Simulation summary

Q: What does r2SCAN give for F at the Σ3 (111)[1-10] symmetric tilt grain boundary in bcc Mo (most stable interstitial site, one solute atom per 0.69 nm²) (remark: this method missed its lab check)?
A: The energy change on moving the solute from a substitutional site in bulk Mo to the segregation site is -2.43 eV.

Q: What does HSE06 give for a zinc–gallium defect pair (Zn_Ga–Ga_Zn) in InGaZnO4 (IGZO) [P2/m, no. 10] (Ga and Zn ordered in rows, charge +1, spin 1/2, about C1 symmetry, nucleus: Ga with 5 O at 1.88 to 2.01 Å, 1.95 Å from the atom with the most spin) (remark: the isotropic part lacks core polarization)?
A: The ⁶⁹Ga isotropic hyperfine coupling is -69.2 MHz and the ⁶⁹Ga anisotropic hyperfine parameter b (A∥ = a + 2b) is -1.16 MHz.

Q: What does HSE06 on r2SCAN geometries give for a Ga atom (bonded to 4 O; 3.32 Å from the defect) at an O vacancy holding one H (charge -1; as H on metal; the missing O was bonded to 1 In, 1 Ga and 1 Zn; nearest metals In at 2.2 Å, In at 2.6 Å, Ga at 3.3 Å, Zn at 3.6 Å and Ga at 3.8 Å) in amorphous oxide with a metal composition of In:Ga:Zn = 2:1:1 (remark: such values missed their lab check; a learned potential made the glass; it may ionize in a larger cell; metals trap two of the electrons, and in HSE06 such forms are almost never as stable as charge +1; includes a lasting rearrangement of the glass)?
A: The C_Q(⁷¹Ga) is -20.5 MHz.

Task: estimate the r2SCAN molecular dynamics result for the recoil ejection of Si(CH3)2 from the surface of amorphous SiO2 with 4.1 Si-CH3 per nm² (whole Si(CH3)2 group kicked along the outward surface normal, 2 Si–O bonds to the surface, group's Si atom 2.64 Å below the topmost atom, 1.45 nm² cell, 0 K) (remark: not checked against measurements; a learned potential made the glass; the threshold for a recoil of one of its atoms alone could be quite different).
Answer: threshold recoil energy (at which the Si leaves as SiO(CH3)2) 15.4 eV

Task: estimate the r2SCAN-D4//PBE0-D3(BJ) result for the gas-phase reaction SiH3Me + H2O → SiH3(OH) + CH4 (remark: not checked against measurements; the barrier from the reactants' complex may be much higher).
Answer: one-step activation enthalpy at 298 K relative to the separated reactants 172.1 kJ/mol

Q: What does r2SCAN+rVV10 give for Ga substituting for B in free-standing single-layer h-BN (remark: such values missed their lab check)?
A: The trap level E_t − E_v (0/1-) is 3.77 eV and the (0/-1) transition level referenced to vacuum is -2.27 eV.

Task: estimate the ωB97M-V/C-PCM//B3LYP-D4 result for aqueous-phase acidic hydrolysis of the silicon–nitrogen bond by H3O⁺ in silicon nitride modeled as the Si(NH2)3-NHSi(OH)3 cluster (explicit solvation by 3 further H2O, 1 mol dm⁻³ etchant, by an associative mechanism) (remark: this method missed its lab check; in ωB97M-V/SMD it lies below a neighboring minimum, so is no barrier from that side).
Answer: G(TS2) − G(separated reactants) for H transfer at 25 °C -15.9 kJ/mol

Q: What does r2SCAN-D4/SMD//B3LYP-D4 with no outer waters give for the reaction of [Co(H2O)6]²⁺ with C2H4NO2⁻ in water to give [Co(C2H4NO2)(H2O)4]⁺ and 2 H2O (ligand, in any protonation state: acetohydroxamate) (remark: the same calculation in ωB97M-V/SMD missed its lab check; the method's mean absolute error on like measurements is 8.8 log units)?
A: The log₁₀ K_bind (25 °C) is 17.3.

Q: What does r2SCAN with HSE06 band edges give for a phosphorus atom occupying a nitrogen lattice site in α-silicon nitride (Wyckoff 6c, CN = 3 (Si), d_avg = 1.73 Å, growth conditions minimizing the formation energy, with μ_P − μ_P(element) = -0.11 eV and μ_N − μ_N(element) = -2.04 eV) (remark: not converged with the cell's size; not checked against measurements)?
A: The formation energy in the +2 charge state with the Fermi level at the valence band maximum is 1.42 eV, the formation energy in the +1 charge state with the Fermi level at the valence band maximum is 1.88 eV, the formation energy in the 0 charge state with the Fermi level at the valence band maximum is 3.03 eV, the formation energy in the -1 charge state with the Fermi level at the valence band maximum is 8.40 eV, the formation energy in the -2 charge state with the Fermi level at the valence band maximum is 13.22 eV and the formation energy ΔE_f with the Fermi level at the center of the bandgap is 3.03 eV.

Q: What does LDA give for a rutile TiO2 supercell (8 formula units) with 2 Ga substituting for Ti and 2 Cl for O (minimum-energy arrangement among those tried, cell and ions relaxed to zero stress, Cm, a ≤ b along the undistorted rutile axes, single-domain state, fixed cell, 0 K) (remark: the same calculation in r2SCAN+rVV10 missed its lab check; the cell is polar, so this may be a frozen ferroelectric's response; undoped rutile TiO2 comes out much too soft)?
A: The Tr(ε_static)/3 is 35.3, the zero-frequency relative permittivity along a is 31.3, the b-axis static dielectric constant is 31.3 and the static permittivity parallel to the c axis is 43.2.

Q: What does r2SCAN+rVV10 give for the reaction N-AlMe(OiPr)* + H → N-Al(OiPr)(CH2)* + H2 (hydrogen abstraction by a radical; following N-H* + AlMe2(OiPr) → N-AlMe(OiPr)* + CH4; the grafted Al is bonded to one N and one NH2 of the surface) on AlN(10-10) with Al-NH2 and N-H surface groups, one on each top Al and N atom (0.93 nm² supercell) (remark: not checked against measurements)?
A: The E_ads before reaction (negative = bound) is -0.29 eV, the reaction energy after desorption of the gaseous product, relative to the separated reactants is -0.32 eV, the energy of reaction from isolated reactants to adsorbed products, before any product desorbs is -0.37 eV and the product desorption energy is 0.05 eV.

Q: What does B2GP-PLYP-D3(BJ)//ωB97X-D3(BJ) give for the gas-phase dissociative electron attachment e⁻ + IrCp(CO)(PF3) → IrCp(PF3)⁻ + CO (remark: not checked against measurements)?
A: The 0 K thermochemical limit for the reaction is 1.40 eV.